Calculated properties

| Crystal | Symmetry | Method | Remark | Formation energy [eV/atom] |
|---|---|---|---|---|
| Eu2Cu2SiGe | P-6m2 | HSE | doubtful: it relaxed to a cell whose proportions differ from the given one's by over 8% | -0.40 |